Crystal & Symmetry & Case & Functional & Remark & Effective mass of electrons [m0] & measured \\
\hline
monoclinic Mo4S3Te5 & Cm & -2.4% uniaxial strain along [010] & optB88-vdW & - & 0.68 & - \\
SnSi4C5 & I-4 & - & PBEsol & doubtful & 0.31 & - \\
Ga2PAs & P3m1 & - & PBEsol & - & 0.08 & - \\
YScAl4N6 & Cm & +1.5% biaxial strain in the (001) plane & SCAN & - & 0.43 & - \\
In2GaAlN4 & P3m1 & -1.6% biaxial strain in the (0001) plane & PBEsol & - & 0.09 & - \\
K5AgSe3 & P-62m & - & PBEsol & - & 0.26 & - \\
rhombohedral MgCdGeSiO6 & R3 & -3% biaxial strain in the (0001) plane & mBJ & - & 0.41 & - \\
trigonal Mg2Cd4S3Se3 & P3m1 & at 4 GPa & PBEsol & - & 0.14 & - \\
trigonal BiGe2SbSe5 & P3m1 & - & rev-vdW-DF2 & doubtful: the gap is so narrow that the bands may be inverted & 0.14 & - \\
chalcopyrite ZnGeP2 & I-42d & - & revPBE+D3(BJ) & doubtful & 0.83 & - \\
tetragonal Sc3In2N5 & I4/mmm & - & revTPSS & - & 0.26 & - \\
aphthitalite (K3NaS2O8) & - & at 5 GPa & PBE & - & 0.52 & - \\
NaSbTe2 & R-3m & - & PBE+D3(BJ) & - & 0.13 & - \\
tetragonal Rb3Ca2Cl7 & I4/mmm & - & PBEsol & - & 0.43 & - \\
thortveitite-type In2Ge2O7 & - & +1.2% biaxial strain in the (010) plane & PBE & - & 0.22 & - \\
tetragonal Ge2HfTiO6 & P4/mmm & - & PBE & - & 0.27 & - \\
monoclinic Mg2Zn3O5 & Cm & +1.2% biaxial strain in the (001) plane & r2SCAN & - & 0.27 & - \\
Be2ZnCdO4 & Pm & -1% uniaxial strain along [100] & PBEsol & - & 0.31 & - \\
InS & - & isolated sheet, +3.2% uniaxial strain in its plane, at right angles to a shortest lattice vector, other dimensions held & LDA & - & 0.21 & - \\
monoclinic W4S7Te & Cm & - & GFN1-xTB (tight binding) & - & 0.84 & - \\
rhombohedral Mg2SnGeO6 & R3 & - & revPBE+D3 & - & 0.30 & - \\
tetragonal BaSrHf2O6 & P4/mmm & - & PBE & - & 0.49 & - \\
monoclinic CaPbZrTiO6 & Pm & +1% biaxial strain in the (010) plane & PBE & doubtful & 1.00 & - \\
trigonal Mg2ZnO3 & P-3m1 & +1.2% biaxial strain in the (0001) plane & PBE & - & 0.32 & - \\
ZnTe & F-43m & +3.6% biaxial strain in the (001) plane, other dimensions held & LDA & - & 0.07 & unstrained ZnTe (F-43m): electron mass 0.124 m_e (conduction band edge) \\
half-Heusler ScNiSb & - & - & WC & doubtful: the gap is so narrow that the bands may be inverted & 0.83 & - \\
hexagonal Hg3AsSe4I & P6_3mc & - & RPBE & doubtful: the k-points may have missed a band edge, or a crossing of bands & 0.23 & - \\
orthorhombic InAsO4 & Cmcm & - & rSCAN & - & 0.31 & - \\
ScGaAlN3 & I4mm & -1% biaxial strain in the (001) plane & PBEsol & doubtful & 0.22 & - \\
goethite (HFeO2) & Pnma & +1.5% uniaxial strain along [100], other dimensions held & PBE & - & 2.54 & - \\
trigonal Zn2SeTe & P3m1 & - & PBE & - & 0.08 & - \\
tetragonal Ba3ZrHf2O9 & P4/mmm & -0.5% biaxial strain in the (001) plane & PBEsol & - & 0.50 & - \\